Computed values

Compound; Symmetry; Functional; Remark; Energy of mixing from NaNO3 and LiNO3 in the R-3c structure [meV/atom]
NaLiN2O6; R-3; PBEsol+D3; doubtful: it includes the strain energy of another functional's geometry; -1.316